bare, unpassivated (110) RuAl, C atom (bonded to O and W; one of 3 alike) of intact adsorbed W(CO)6, coverage 1.00 per nm²; PBEsol ΔSCF on r2SCAN+rVV10 geometries (remark: its lab check passed, but had no case like this; at best metastable, as a reacted form is lower); E_B(C 1s) (E_F = 0, calibrated to one experimental line) 285.94 eV
an adlayer of atomic H on Mo/N-terminated β-Mo2N(001), 1.08 nm² cell; r2SCAN+rVV10//rev-vdW-DF2 (remark: not checked against measurements); average formation energy per adsorbed species at 0.9 per square nanometre, relative to H₂ in the gas phase -0.49 eV; average formation energy per adsorbed species at 3.7 per square nanometre, relative to H₂ in the gas phase -0.47 eV; average formation energy per adsorbed species at 5.6 per square nanometre, relative to H₂ in the gas phase -0.43 eV; average formation energy per adsorbed species at 7.4 per square nanometre, relative to H₂ in the gas phase -0.44 eV; average formation energy per adsorbed species at 11.1 per square nanometre, relative to H₂ in the gas phase -0.42 eV; average formation energy per adsorbed species at 13.0 per square nanometre, relative to H₂ in the gas phase -0.36 eV
gas-phase reaction e + MgFCl → MgCl + F⁺ + 2e; r2SCAN-D4//ωB97X-D3(BJ) (remark: not checked against measurements); 0 K thermochemical limit for the reaction 23.38 eV
Si₂H₆ adsorbed on Ru(0001) precovered with 1 ML H in fcc hollows, coverage 0.99 per nm², intact; r2SCAN+rVV10 (remark: not checked against measurements); adsorption energy, negative when adsorption is favourable -0.32 eV
gallium antimonide (GaSb), arsenic on the gallium site; r2SCAN+rVV10 with HSE06 band edges (remark: an unsure finite-size correction; a charge may not be stable; spin-orbit coupling matters here, and is left out); ε(2+/+) − E_v 0.05 eV; E_c − ε(2+/+) 0.83 eV
scandium-doped wurtzite AlN (33.3% of cation sites), (0001) film at +2% biaxial strain, one quasi-random Al32Sc16N48 cell; r²SCAN (remark: not checked against measurements); longitudinal sound velocity v_33^D 8.53 km/s
isolated slab of 4 cation layers cleaved from bulk rutile TiO₂ (P42/mnm) along the (110) plane, 2×1 cell, with 5 H2O taken up on each face per 38 Å² cell; LDA on r2SCAN+rVV10 geometries (remark: the same calculation in r2SCAN+rVV10 missed its lab check); γ_surf (mean of both faces, relative to the crystal and free H2O at 0 K) -1.60 J/m²; energy of adsorption on the initially bare film, per H₂O (negative when energetically favoured) -1.132 eV
amorphous InGaZnO4 (cooled at 270 K/ps), O atom (bonded to 2 Ga and 1 Zn; 2.48 Å from the defect) at an O vacancy holding two H (charge 0; as two H on metals; the missing O was bonded to 1 In, 1 Ga and 2 Zn; nearest metals Ga at 1.8 Å, Zn at 2.0 Å, In at 2.2 Å, Zn at 2.3 Å and In at 3.6 Å); HSE06 on r2SCAN geometries (remark: such values missed their lab check; a learned potential made the glass); C_Q(¹⁷O) 6.30 MHz